amorphous ternary oxide containing indium and gallium in a mole ratio of 1 to 1, O atom (neighbours Ga at 1.88 Å (which has 3 O), In at 2.12 Å (6 O), In at 2.17 Å (6 O); 3.1 Å from the defect) at an O vacancy (charge 0; the missing O was bonded to 1 In and 2 Ga; nearest metals Ga at 1.5 Å, Ga at 1.6 Å, In at 2.3 Å, In at 3.5 Å and Ga at 3.6 Å), spectrum broadened by 1 eV, photon energies calibrated using the experimental ZnO peak | r²SCAN with half a core hole (remark: such values missed their lab check; a learned potential made the glass; includes a lasting rearrangement of the glass) | photon energy at which the O K-edge absorption cross section first reaches 0.25 Mb 531.50 eV | center of mass of the O K-edge XAS spectrum between 528 and 548 eV 538.26 eV | location of the 1st of 4 maxima in the O K-edge absorption cross-section 533.7 eV | energy of the 2nd of 4 peaks in the O K-edge XANES 536.6 eV | O K-edge photoabsorption peak location (no. 3 of 4) 539.4 eV | X-ray absorption peak energy Ep (O K edge, 4th of 4 peaks) 547.2 eV